DFT results

Q: What does r2SCAN give for monoclinic BaB<sub>4</sub>O<sub>6</sub>F<sub>2</sub> in P2<sub>1</sub>/c?
A: The electrons per atom (filled shells, Ba 5p) is 5.9, the band centre from the valence band top (filled shells, Ba 5p) is -9.50 eV, the electrons per atom (filled shells, B 2p) is 1.0, the band centre from the valence band top (filled shells, B 2p) is -4.85 eV, the electrons per atom (filled shells, O 2p) is 5.0 and the band centre from the valence band top (filled shells, O 2p) is -2.64 eV.

Q: What does r2SCAN give for the Mössbauer signal from 99Ru nuclei in tetragonal Sc<sub>4</sub>ZrRu in P4/mmm?
A: The isomer shift against Ru metal (Ru) is -0.02 mm/s, the quadrupole coupling (Ru) is 0.39 mm/s, the field gradient Vzz (Ru) is 5.08 ×10²¹ V/m² and the field gradient's asymmetry (Ru) is 0.00.

Task: estimate the r2SCAN result for Y2RuO6 in P21/c.
Answer: shear modulus 45.5 GPa, Young's modulus 116 GPa, Poisson ratio 0.27, density 5.41 g/cm³, hydrostatic bulk modulus 67.9 GPa and universal anisotropy index 2.0

Q: What does r²SCAN+rVV10 give for orthorhombic Ba<sub>4</sub>P<sub>3</sub> in Pbam?
A: The electron mass (along c) is 0.55 m_e, the electron mass (along a) is 1.0 m_e and the electron mass (along b) is 1.3 m_e.

Task: estimate the r2SCAN result for La3Te4O10Cl5 in P-1.
Answer: volume 19.7 Å³/atom

Task: estimate the r2SCAN result for rhombohedral Sr<sub>2</sub>Ni<sub>2</sub>Zn<sub>15</sub> in R-3m.
Answer: volume 16.0 Å³/atom

Task: estimate the r²SCAN+U result for monoclinic ZnMnF<sub>5</sub> in P2<sub>1</sub>/c.
Answer: magnetic moment 0.00 μB/atom

Task: estimate the r2SCAN result for BaYNi2P2 in P-3m1.
Answer: elastic constant (C11) 181 GPa, elastic constant (C12) 71.9 GPa, elastic constant (C13) 60.3 GPa, elastic constant (C33) 147 GPa, elastic constant (C44) 44.5 GPa and elastic constant (C14) 3.5 GPa

Task: estimate the r2SCAN result for CaCu3O4 in Cmmm.
Answer: elastic constant (C44) 12.8 GPa, elastic constant (C55) 15.9 GPa and elastic constant (C66) 78.2 GPa

Task: estimate the r2SCAN result for rhombohedral PdGa<sub>12</sub>Al<sub>6</sub> in R-3.
Answer: states at the Fermi level per eV per atom of its element (Pd 4d) 0.20, states at the Fermi level per eV per atom of its element (Ga 4s) 0.089, states at the Fermi level per eV per atom of its element (Ga 4p) 0.26 and states at the Fermi level per eV per atom of its element (Al 3p) 0.19

Q: What does r²SCAN+U give for tetragonal YMg<sub>30</sub>VO<sub>32</sub> in P4/mmm?
A: The states at the Fermi level is 0.027 per eV per atom.

Task: estimate the r2SCAN result for BaGaO(BO3) in Pccn.
Answer: elastic constant (C11) 119 GPa, elastic constant (C12) 63.4 GPa, elastic constant (C13) 60.0 GPa, elastic constant (C22) 69.6 GPa, elastic constant (C23) 37.4 GPa and elastic constant (C33) 147 GPa

Q: What does r2SCAN give for tetragonal Au<sub>12</sub>In<sub>3</sub>Ga in P4/mmm?
A: The absorption of a small sphere in water (400 to 700 nm) is 24 μm²/μm³ and the absorption of a small sphere in water (700 to 1350 nm) is 2.7 μm²/μm³.

Q: What does r²SCAN+U shifted to the HSE06 gap give for monoclinic Hg<sub>5</sub>CrO<sub>6</sub> in C2/c?
A: The calculated onset above band gap is 0.41 eV, the onset of direct absorption at 10 per μm is 2.91 eV, the direct absorption at 589 nm is 0.00 per μm and the efficiency of an ideal solar cell 0.5 μm thick by direct absorption is 11.7 %.

Task: estimate the r²SCAN+U result for perovskite TmNiO<sub>3</sub> in Pnma.
Answer: mean Bader charge (Tm) 2.22 e, mean Bader charge (Ni) 1.43 e and mean Bader charge (O) -1.22 e

Task: estimate the r²SCAN+rVV10 result for monoclinic TiSnS<sub>4</sub> in P2/m.
Answer: absorption of a small sphere in water (400 to 700 nm) 11 μm²/μm³ and absorption of a small sphere in water (700 to 1350 nm) 2.8 μm²/μm³